Calculated properties

- orthorhombic TaNbO5 (Pmn21), uniaxial strain ε = -3% along [001]: r2SCAN meta-GGA lattice constant a 3.885 Å, lattice constant b 3.950 Å, lattice constant c 12.59 Å, density 6.082 g/cm³, mean distance to the nearest neighbour 1.868 Å, shortest distance from O to its first shell of neighbours 1.776 Å
- tetragonal CoAu2Ag (I4/mmm): DFT (PBE) lattice constant a 4.191 Å, lattice constant c 14.99 Å
- monoclinic In3GaAlSb5 (Cm), biaxially strained by +1.5% in the (100) plane: DFT (PBE) lattice constant a 15.15 Å, lattice constant b 4.651 Å, lattice constant c 11.36 Å, density 5.056 g/cm³, mean distance to the nearest neighbour 2.763 Å, shortest distance from Ga to its first shell of neighbours 2.699 Å
- orthorhombic Cd3Zn3C2Te2 (Cmm2): DFT (PBE) lattice constant a 7.234 Å, lattice constant b 8.326 Å, lattice constant c 6.908 Å, density 6.485 g/cm³, mean distance to the nearest neighbour 2.314 Å, shortest distance from Te to its first shell of neighbours 2.824 Å